DFT results

Compound	Symmetry	Case	Functional	Remark	Result
amorphous In-Ga-Zn oxide (In:Ga:Zn = 2:3:1)	-	O atom (bonded to 1 In and 2 Ga; to 2 In and 2 Ga without the defect; 2.35 Å from the defect) at an O vacancy (charge +2; the missing O was bonded to 1 In and 2 Ga; nearest metals In at 1.9 Å, Ga at 2.5 Å, Ga at 2.6 Å, Ga at 3.0 Å and Ga at 3.3 Å)	r2SCAN	not checked against measurements; a learned potential made the glass; without the cell's charged background, about 0.2 eV higher per unit of positive charge; with the core hole its sign may differ	O 1s XPS binding energy shift (initial-state approximation) referenced to the mean of all O sites in the defect-free film 0.41 eV; initial-state O 1s core-level binding energy shift relative to the same atom in the defect-free structure 0.43 eV
isolated cobalt adatom on the (111) surface of iridium subjected to 3% tensile biaxial strain	-	-	r2SCAN+rVV10	-	nearest-neighbor Ir distance at the lowest-energy site 2.41 Å; h_ad at the global-minimum site (zero at the clean surface's outermost atom) 1.67 Å; Bader charge in the most favourable adsorption site 0.47 e; magnitude of the adatom's Hirshfeld magnetic moment (spin only) at the lowest-energy site 2.30 Bohr magnetons; energy in the hcp hollow less that in the fcc hollow -0.122 eV
one H substituting for O in amorphous In-Ga-Sn oxide (In:Ga:Sn = 1:1:1)	-	Fermi level at the conduction band minimum, against ½O2 and ½H2	HISS	a learned potential made the glass; not checked against measurements; some of its traps are shallow in r2SCAN, and may ionise in a larger cell; at some sites another trap is over 1 eV lower	standard deviation of the formation energy over sites, charge state -1 0.66 eV
β-Si3N4(0001) with surface densities of 6.0 NH2/nm² and 6.0 NH/nm²	-	etch step (*N)2(*NH)Si(NH2) + HF(g) + NH3(g) → (*N)(*NH)SiF(NH2) + *NH + NH3(g) (HF breaking the Si-N back bond (to *N), with NH3 as the proton's relay), 1.50 nm² cell	r2SCAN+rVV10	this method missed its lab check on barriers	reverse barrier from an intermediate 0.32 eV
NH2-treated Ga dangling bond (N3 back-bonded) near the Si3N4/Al0.25Ga0.75N interface on the polar faces	-	0.6 Å into the Al0.25Ga0.75N from interface 1, the metal face, (0001), of Al0.25Ga0.75N against Si3N4	TASK	one site in one model; shallow levels aren't counted; a lower structure may be missing; the passivant also bonds to other atoms; the carrier is trapped on other atoms nearby; its depth differs with its charge	thermodynamically stable charge state for E_F at the Al0.25Ga0.75N valence band maximum 1 e; favored charge state under n-type-limit conditions, E_F = E_C of Al0.25Ga0.75N 0.00 e
clean α-Al2O3(0001) surface	-	Cl atom (in Cl2OW; bonded to W) of reacted WOCl4 (split into Cl2OW (on Al and O) and 2 × Cl (on Al)), coverage 0.73 per nm²	r2SCAN+rVV10	other products may be lower	r(Cl-W) 2.24 Å; vertical offset Δz from the highest non-H atom of the pre-adsorption surface 4.1 Å
HfCp(NMe2)3 adsorbed on bare wurtzite ZnO(10-10)	-	coverage 0.54 per nm², intact	HSE06-D3//r2SCAN+rVV10	not checked against measurements; partly dissociated, with a bond stretched by over 18%	adsorption energy, defined as E(adsorbate/surface) − E(surface) − E(free adsorbate) -3.04 eV
the reaction TiCpCl3* → TiCpCl2* + Cl* on Al-terminated γ-TiAl(110) precovered with 5.8 C2H5 per nm²	-	1.37 nm² cell	harmonic transition-state theory on r2SCAN+rVV10//rev-vdW-DF2	the same calculation in rev-vdW-DF2 missed its lab check on clean surfaces' barriers; the surface itself rearranges; the energy of spin polarization is rev-vdW-DF2's; the layer rearranges into a higher form than its reference, and a lower one may exist; may include a further rebuilding of the surface; a lower path, on which other bonds change too, may exist; the slab's lower magnetic state isn't used; may be too fast, as any rise to the separated fragments isn't counted	decadic logarithm of the forward rate coefficient in s⁻¹ at 200 °C -6.4; decadic logarithm of the forward rate coefficient in s⁻¹ at 300 °C -3.0; decadic logarithm of the forward rate coefficient in s⁻¹ at 400 °C -0.6; common logarithm of the reaction probability per surface collision from the gas phase at 300 °C, layer blocking not included -15.2
reaction Cu(P(CH3)3)Cp(g) + Al(CH3)3(g) → Cu(s) + Al(CH3)2Cp(g) + P(CH3)3(g) + 1/2 C2H4(g) + 1/2 H2(g)	-	-	ωB97M-V with measured sublimation enthalpies	this method missed its lab check	change in enthalpy on reaction, ΔH, at 298 K -0.07 eV
wurtzite AlN	P63mc	Sc on Al's site next to Zr on Al's site, charge -1, spin 1, about Cs symmetry, nucleus: N with 2 Al at 1.80 Å, 1 Zr at 2.09 Å and 1 Sc at 2.12 Å, 2.09 Å from the atom with the most spin	HSE06	the sign means little, as η is near 1	¹⁴N quadrupole coupling constant e²qQ/h -0.67 MHz; asymmetry of the EFG tensor 0.95
aminated m-HfO2(001) (3.8 μ-NH2 nm⁻², 3.8 μ-OH nm⁻²)	-	surface Hf atom (bonded to 5 O and N, and to P of the adsorbate; 1.3 Å below the adsorbate-free surface's top heavy atom) beside intact adsorbed PH3, coverage 0.95 per nm²	r2SCAN ΔSCF on r2SCAN+rVV10 geometries	its lab check passed, but had no case like this; the surface is metastable, as it has a lower form; less sure for a transition metal in a compound	Hf 4f7/2 core-level shift with respect to the substrate line -0.23 eV; initial-state contribution to the Hf 4f7/2 core-level shift relative to the substrate peak -0.32 eV; ΔBE_final(Hf 4f7/2) vs. substrate peak 0.09 eV
antipolar Pbca-Hf0.5Zr0.5O2 with 6.25% of the host cations replaced by terbium and 1.56% of the oxygen sites left vacant to compensate	-	stress-free, one quasi-random Hf15Zr15Tb2O63 cell	r2SCAN+rVV10	not checked against measurements	shortest pseudocubic lattice parameter 5.030 Å; intermediate pseudocubic lattice parameter 5.096 Å; longest pseudocubic lattice constant 5.256 Å
Si-site C complexed with F in the vicinity of the interface between SiO2 and basal-plane 4H-SiC	-	3.2 Å into the 4H-SiC from interface 1, the Si face, (0001), of 4H-SiC against SiO2	HISS	one site in one model; its depth differs with its charge; the same calculation in HSE06 missed its lab check	position of the +1/0 charge transition level relative to the valence-band maximum of 4H-SiC 2.00 eV; position of the 0/-1 charge transition level relative to the valence-band maximum of 4H-SiC 3.16 eV
NbF5 adsorbed on Si-terminated NbSi2(10-12) precovered with 16.9 Nb per nm²	-	1.53 nm² cell	rev-vdW-DF2	this method missed its lab check on clean surfaces; the surface itself rearranges; an adsorbed state may be short-lived; it may split as it lands; the layer has a lower arrangement that the search missed; the layer is metastable	energy of adsorption (negative = exothermic) -5.03 eV
GaAs	-	Te_As-Va_Ga, charge 0, spin 1, about C3v symmetry, nucleus: Te with 3 Ga at 2.64 Å, part of the defect, 3.68 Å from the atom with the most spin	HSE06	the ground state is unsure; probably depends on the cell's size; rough, as it's sensitive to the k-mesh; the isotropic part lacks core polarization; in a test radical the isotropic part was over 25% off the all-electron value	smallest-magnitude principal value of the ¹²⁵Te hyperfine tensor 39.3 MHz; second-largest-magnitude principal hyperfine constant of ¹²⁵Te 39.3 MHz; principal hyperfine constant A of ¹²⁵Te with the greatest absolute value 48.3 MHz
amorphous oxide of Ga and Zn in the atomic ratio 5:1	-	Ga atom (bonded to 5 O at 1.86 to 2.06 Å), defect-free, quenched sample 7	LAK on r2SCAN geometries	such values missed their lab check; a learned potential made the glass	⁷¹Ga NMR quadrupolar coupling parameter C_Q -10.1 MHz
hydrogen-covered (11-20) surface of 4H-SiC	-	reaction CH4(g) + H* → CH3* + H2(g) (exchange with a surface group; the two bonds swap partners) at a surface Si atom, 1.07 nm² cell	r2SCAN+rVV10	its k-points omit Γ, so the gap may be too wide	highest occupied level of the slab relative to the vacuum level before the reaction -5.60 eV; lowest unoccupied orbital energy of the unreacted slab on the vacuum scale -1.64 eV; energy of the slab's highest occupied state with respect to vacuum after reaction and desorption of any gaseous byproduct -5.49 eV
the gas-phase dissociation Nb(tBu)F4 → Nb(tBu)F3 + F	-	-	ωB97M-V//ωB97X-D3(BJ)	not checked against measurements	bond dissociation energy at 0 K 5.29 eV
clean Si0.25Ge0.75(001)(2×1)	-	band of the bend of SiH bonded to two Ge and Si (2 modes per cell) at the reacting site after the step PH3(g) → PH2* + H* (at the two atoms of one dimer (bare Si and bare Si)), 2.5 nm² cell	rev-vdW-DF2	not checked against measurements; the product may have lower forms	IR intensity per cell from the dynamic dipole normal to the surface 0.2 km/mol
an O vacancy near the interface of Al2O3 on As-terminated In0.5Ga0.5As(001)	-	3.0 Å into the amorphous Al2O3 from interface 2, the lower As-terminated (001) face of In0.5Ga0.5As against Al2O3, at a site bonded to 3 Al, Fermi level at the VBM of In0.5Ga0.5As, against O2 molecules	HISS	one site in one model; includes a wider rearrangement of the stack; not checked against measurements	defect formation energy in charge state 0 6.73 eV
HCOOH* decomposition to CHOH* + O* over Ru(10-15) in the presence of coadsorbed ethylcyclopentadienyl (EtCp) at 1.8 nm⁻²	-	1.69 nm² cell	harmonic transition-state theory on r2SCAN+rVV10//rev-vdW-DF2	the same calculation in rev-vdW-DF2 missed its lab check on clean surfaces' barriers	log10(k_rev/s⁻¹) at 300 °C, per site at unit coverages -2.8
α-cristobalite SiO2(101) with a single-silanol density of 4.9 nm⁻²	-	reaction O-InMe2* + H2Se → O-InMe(SeH)* + CH4 (co-reactant's ligand exchange; following O-H* + InMe3 → O-InMe2* + CH4; the grafted In is bonded to one O and one OH of the surface), 1.63 nm² cell	HSE06-D3(BJ)//r2SCAN+rVV10	-	slab ε_LUMO referenced to the vacuum level (after the step, any evolved gas removed) -1.56 eV
interstitial O near the interface of HfO2/SiO2 on Si(001)	-	0.9 Å into the amorphous HfO2 from interface 2, the first interface of SiO2 with HfO2, bonded to 1 Hf + 1 O + 1 Si at charge 0, bonded to 1 Hf + 2 Si at charge -2	TASK	one site in one model; one charge is only metastable; includes a wider rearrangement of the stack; the defect moves or rebonds away from this site; not converged with the cell's size; its depth differs with its charge; the same calculation in HSE06 missed its lab check	Fermi energy relative to the Si VBM at which charge states 0 and -1 are equally stable -0.46 eV; Fermi energy relative to the Si VBM at which charge states 0 and -2 are equally stable -1.56 eV; Fermi energy relative to the Si VBM at which charge states -1 and -2 are equally stable -2.65 eV
initial complex of WHCl5 with BH3 on the gas-phase ligand-exchange pathway to WH2Cl4 + BH2Cl	-	singlet	ωB97X-D3(BJ)	-	scissile W–Cl bond distance 2.42 Å; MBO of the W–Cl bond that breaks in the reaction 0.79; scissile B–H bond distance 1.21 Å; MBO of the B–H bond that breaks in the reaction 0.97; W-H internuclear distance for the bond formed in going from reactants to products 3.64 Å; Mayer bond order of the W–H bond formed in the reaction 0.00
a single Ti adatom on bare TiN(111), ending in Ti	-	-	r2SCAN+rVV10	this method missed its lab check on barriers; the slab's magnetism may be an artefact	E_a for hopping along the fast-diffusion direction 0.097 eV
Si	-	Zn_Si-C_i, net spin 0 μB at charge 0 and 1 μB at charge -1, in a metastable form at charge 0	r2SCAN	the same atoms are lower as another defect; such values missed their lab check	spectral width of the emission at T = 0 K (e⁻ capture, initial q = 0) 0.09 eV; photoluminescence linewidth at 0 K for recombination of a valence-band hole with the defect in charge state -1 0.09 eV
Ti2N	P42/mnm	interstitial Rh	PBEsol on r2SCAN geometries	not checked against measurements	solution energy of Rh relative to bulk Rh 3.66 eV
ZrB2	P6/mmm	vacancy-assisted vanadium migration, on Zr's site, paired with a vacancy of Zr	optB86b-vdW on r2SCAN geometries	not checked against measurements; activation energies built on it missed their lab check	migration barrier within the (001) plane 5.59 eV; upper limit on the migration energy for diffusion in all three dimensions 8.22 eV; maximum saddle-point energy of the dopant-moving jumps, with the lowest dopant–vacancy pair as zero 5.14 eV
NHN* dissociation to N2* + H* at the (100) surface of rhodium	-	-	RPBE//rev-vdW-DF2	-	activation energy (E_a) relative to the adsorbed reactant state 0.86 eV
formation of SiH3SiH2SiH2* and HBr* from Si3H8* and Br* on the silicon-terminated HfSi(210) surface (indexed with b < c < a)	-	-	RPBE//rev-vdW-DF2	an adsorbate has partly split; close to its periodic image, so may depend on the cell's size; a much lower path may exist; the path's real top is probably higher; only an estimate, as no saddle converged	E_act vs. separately adsorbed reactants 2.71 eV
RuF5 adsorbed on Ru/Si-terminated CsCl-type RuSi(110) precovered with 7.2 CH3 per nm²	-	0.97 nm² cell	rev-vdW-DF2	the surface itself rearranges; the layer rearranges into a higher form than its reference, and a lower one may exist	q_ads (Bader) -2.19 e; ΔΦ (after minus before adsorption) 0.94 eV; largest harmonic frequency of the adsorbed species 593 cm-1
amorphous oxide of In and Zn in the atomic ratio 1:5	-	In atom (bonded to 5 O at 2.08 to 2.28 Å), defect-free, quenched sample 5	r2SCAN with semicore states	such values missed their lab check, which had only other elements; a learned potential made the glass	¹¹⁵In C_Q 384 MHz